Formula  System  Theory  Remark  Principal value of A(⁶⁹Ga) closest to zero [MHz]  Intermediate-magnitude principal value of the ⁶⁹Ga hyperfine tensor [MHz]  Principal value of A(⁶⁹Ga) with the greatest magnitude [MHz]
hexagonal gallium mononitride  Nb atom occupying a Ga lattice site (Nb_Ga), charge 0, spin 1, about C3v symmetry, nucleus: Ga with 4 N at 1.93 to 1.96 Å, 3.32 Å from the atom with the most spin, mean of 3 alike  HSE  the isotropic part lacks core polarization  33.7  33.9  38.3